Computed values

AuCuGd (space group Imm2, no. 44) was studied in r²SCAN, where its computed energy gap equals 0.00 eV. Pt2K3RbC4 (space group P3m1, no. 156) was studied in r2SCAN+rVV10, where its bulk modulus K equals 45 GPa. Heusler Cu2TiIn (space group Fm-3m) was studied in r²SCAN, where its net spin moment equals 0.00 μB/atom. Within r²SCAN, Mg3SmN3 (space group R3m, no. 160) is found to have a ρ_calc of 4.49 g/cm³ and a decomposition energy (negative if stable) of 183 meV atom⁻¹. Within r²SCAN, MnCdOF2 (space group I2_12_12_1, no. 24) is found to have a computed energy gap of 0.76 eV. BaCoMnOS2 (space group Pmm2) was studied in r²SCAN, where its ρ_calc equals 4.35 g/cm³ and its cohesive energy per atom equals 4.75 eV atom⁻¹. Within r2SCAN+rVV10, Mo2Sc3K5S10 (space group C2/m, no. 12) is found to have a ρ_calc of 3.22 g/cm³, a decomposition energy (negative if stable) of 33 meV atom⁻¹ and a cohesive energy per atom of 4.64 eV atom⁻¹. Within HSE, KLi2MnF6 (space group P-3) is found to have an Eg^HSE06 of 1.79 eV. Within constrained RPA (on PBEsol's bands without spin), CrRb3F6 (space group Fm-3m, no. 225) is found to have a cRPA Hubbard U for the frontier d bands of 6.7 eV, an intra-atomic exchange parameter J_cRPA for the frontier d states of 0.52 eV, a cRPA U/W ratio of the frontier d bands of 55.10 and a ratio of the intersite electron-transfer energy cost to the hopping-induced orbital broadening of 69.52. Within r2SCAN+U, alpha-tin monoxide is found to have a net spin moment of 0.00 μB/atom. EuH2B2O3 (space group P31m, no. 157) was studied in r2SCAN+U, with Eu²⁺ and U = 5 eV, where its r2SCAN+U energy of the lowest unoccupied 4f state equals 12.2 eV and its uppermost filled 4f level position calculated with r2SCAN + Hubbard U equals 1.4 eV. AuLa2NBr2 (space group Ibam, no. 72) was studied in r²SCAN, where its formation enthalpy equals -1.77 eV atom⁻¹. CaBaCl4 (space group P2_12_12_1, no. 19) was studied in r2SCAN+rVV10, where its ρ_calc equals 3.12 g/cm³ and its cohesive energy per atom equals 4.49 eV atom⁻¹. OsGd2Li (space group Fm-3m, no. 225) was studied in r²SCAN, where its V/N equals 21.2 Å^3/atom. Within r²SCAN, Co2MoV (space group Fm-3m, no. 225) is found to have a modulus of elasticity in shear of 68 GPa and a Young modulus of 185 GPa. NaTh2O3F3 (space group P3) was studied in r²SCAN, where its ρ_calc equals 8.03 g/cm³, its decomposition energy (negative if stable) equals 147 meV atom⁻¹ and its cohesive energy per atom equals 6.53 eV atom⁻¹.